[HSE06 hybrid DFT] PbGeTe4 [I422], under biaxial strain of -0.5% in the (001) plane: V/N = 30.6 Å^3/atom
[r2SCAN meta-GGA] K2NaAgF6 [Fm-3m] (remark: doubtful: a missing or small moment may come from starting with too little spin, or none): min. optical phonon freq. at Γ (imag. as negative) = -66.55 cm-1
[r2SCAN meta-GGA] SiO2 [Cc], under biaxial strain of +0.8% in the (010) plane: static dielectric constant = 3.8; vs measured: unstrained SiO2 (amorphous): static permittivity = 3.78 (298 K)
[r2SCAN meta-GGA] IrCuAl2 [P-6m2], in the NiCuAl2 lattice: min. optical phonon freq. at Γ (imag. as negative) = 95.16 cm-1, ρph(300 K) in the ab plane = 16.50 μΩ·cm, phonon-limited resistivity along the c axis at 300 K = 7.952 μΩ·cm, λe-ph = 0.527, electron mean free path (EMFP) at 300 K = 7.715 nm
[DFT-LDA] MgCN2 [R-3m], under an applied pressure of 8 GPa: V/N = 9.9 Å^3/atom
[MACE-MPA-0 (machine-learned potential)] SnAs [P6_3/mmc]: V/N = 24.7 Å^3/atom
[HSE06 hybrid DFT] LaYBi [P4/nmm]: V/N = 32.5 Å^3/atom
[rVV10] Hf2ZrSnSe8 [P3m1] (remark: without LO-TO splitting): highest phonon wavenumber at q = 0 (without LO–TO splitting) = 245 cm-1
[PBEsol+DMFT] V2MoN3 [R32], in the Ta2MoN3 lattice: largest persistent d-electron local moment in the paramagnet = 0.193 Bohr magnetons, largest instantaneous d-shell moment m_inst = 1.720 Bohr magnetons, m*/m_band = 1.270
[DFT (PBEsol)] CdHg2ZnTeS3 [Amm2], +2.25% shear strain between [010] and [001]: E(ε) − E(0) = 1.128 meV/atom, τ_shear = 0.626 GPa
[HSE06 hybrid DFT] Rb2SnH6 [P-3m1]: elastic tensor component C13 = 6.35 GPa, elastic tensor component C33 = 21.50 GPa, elastic tensor component C44 = 8.06 GPa, ν (Hill average) = 0.230, polycrystalline longitudinal sound velocity = 2.922 km/s, transverse acoustic velocity vT in polycrystalline form = 1.730 km/s
[HSE06 hybrid DFT] Cu3Al [I4/mmm]: min. optical phonon freq. at Γ (imag. as negative) = 141.5 cm-1
[DFT (PBEsol)] SrTiNiAs2 [I-4m2]: E_f = -0.91 eV/atom
[HISS] BaSO3 [P2_1/m], in the BaSeO3 lattice: calculated bandgap energy = 6.58 eV
[DFT (PBEsol)] Ti2Fe [Cmcm]: unit-cell parameter a = 2.968 Å, b-axis length = 12.83 Å, c lattice constant = 4.311 Å, density = 6.131 g/cm3, nearest-neighbor distance averaged over all atoms = 2.475 Å
[PBEsol+SOC] Sn4SiGe5 [R3m]: calculated bandgap energy = 0.00 eV